hexagonal TaWS₂Se₂ (#187), Bi(Ta) center, 1 out of 4 / DFT (r2SCAN) (remark: doubtful: it includes the strain energy of another functional's geometry) / substitution energy 4.84 eV
rhombohedral YScAl₂N₄ (#166), neutral v(Sc) center, pure-element reservoirs, 32-atom supercell / vdW-DF-C09 (remark: doubtful: it includes the strain energy of another functional's geometry) / formation energy 9.81 eV